DFT results

| Crystal | Symmetry | Case | Theory | Remark | Result | observed |
|---|---|---|---|---|---|---|
| tetragonal FeSi2 | - | - | DFT (r2SCAN) | - | enthalpy of formation -0.2 eV per atom | formation enthalpy = -77.8 kJ/mol (tetragonal) |
| Mn3Ni2Zn | P4/mmm | (001) surface | DFT (r2SCAN) | - | specific surface energy 1.4 J/m² | - |
| rhombohedral Ca2Y3In3Te8 | R-3m | - | DFT (r2SCAN) | - | theoretical bandgap 0.4 eV | - |
| tetragonal GaB4N5 | I-4m2 | - | DFT (r2SCAN) | - | average volume per atom 7 Å³/atom | - |
| K2CuCdSiAs3 | Pm | - | r2SCAN with independent particles and HSE06's gap | - | variation of the optical absorption onset with polarisation 1.52 eV; IPA optical dielectric constant 8.56; photovoltaic efficiency limit for an absorber thickness of 500 nm 18.7 %; α at λ = 589 nm 24.43 per μm | - |
| triclinic Sr2Br3F13 | P-1 | (010) facet | DFT (r2SCAN) | - | specific surface energy 0.1 J/m² | - |
| orthorhombic WMo2O6 | Pbcn | - | r2SCAN+U | - | bulk modulus K 205 GPa | - |
| marcasite-type CuSe2 | - | - | DFT (r2SCAN) | - | ω_p,mid/ω_p,max (principal values) 0.91; solar absorptivity of a planar surface 51 %; negative of the ratio of the real to the imaginary part of the permittivity at 1064 nm 0.99; reflectance at 1064 nm 67 %; absolute reflectance anisotropy between polarizations at 1064 nm 16 points | - |
| rhombohedral Zr7N | R-3 | - | DFT (r2SCAN) | - | enthalpy of formation -0.4 eV per atom | - |
| triclinic NF3 | P-1 | (01-1) facet | r2SCAN+rVV10 | - | specific surface energy 0.1 J/m² | - |
| Ga2S3 | R-3m | - | HSE06 with spin-orbit coupling where it matters, at 300 K | - | HSE06 hole DOS mass 4.35 m0; m*_DOS,e (HSE06) 0.59 m0 | - |
| rhombohedral MgPdF6 | R-3 | - | DFT (LDA) | - | total magnetic moment per atom 0.0 μ_B/atom | - |
| Mo2GaC MAX phase | P63/mmc | - | DFT (PBEsol) | - | bulk modulus K 207 GPa | - |
| tetragonal CuIn5Se8 | P-42m | bands: hse06, direction: fastest, kelvin: 300, field: 20, length: 50 | ensemble Monte Carlo (on r2SCAN's valleys corrected by HSE06) | - | mean electron velocity over the first 50 nm of travel (E = 20 kV/cm) 1.21 10⁷ cm/s; electron mobility parallel to the electric field (Monte Carlo) 1000 cm²/(V s) | - |
| orthorhombic CsDyCdTe3 | Cmcm | (010) facet | r2SCAN+rVV10 | 4f levels left out | IP 2.9 eV | - |
| rhombohedral Cd2Hf2(CN2)3N2 | R-3m | - | hybrid DFT (HSE06) | - | theoretical min. direct gap 3.78 eV | - |
| rhombohedral Bi3Po2Te2 | R-3m | - | r2SCAN+D4 | - | average volume per atom 36 Å³/atom | - |
| cubic KSr3Ta4O12 | Im-3 | (310) facet | DFT (r2SCAN) | - | specific surface energy 1.2 J/m² | - |
| calcite LuBO3 | R-3c | - | G₀W₀@r2SCAN (with r2SCAN's spin-orbit coupling added) | - | theoretical lowest direct G₀W₀ quasiparticle gap including SOC 8.22 eV; theoretical energy of the minimum direct gap above E_g in G₀W₀ with SO coupling 0.33 eV | - |
| rhombohedral NiSnO3 | R-3 | (0001) facet | r2SCAN+rVV10 | - | specific surface energy 1.2 J/m² | - |
| tetragonal Mo5GeB2 | I4/mcm | (001) facet | DFT (r2SCAN) | - | electron work function 4.5 eV | - |
| Zr2CN | Fd-3m | - | DFT (PBEsol) | - | theoretical bandgap 0.0 eV | - |
| orthorhombic TlPbMn2SeBr5 | Amm2 | - | HSEsol | - | theoretical min. direct gap 3.55 eV; D_calc 6.07 g/cm^3; energy relative to the most stable decomposition products 18 meV atom⁻¹ | - |
| tetragonal Be5NiTe6 | P42/mmc | - | hybrid DFT (HSE06) | - | theoretical bandgap 1.4 eV | - |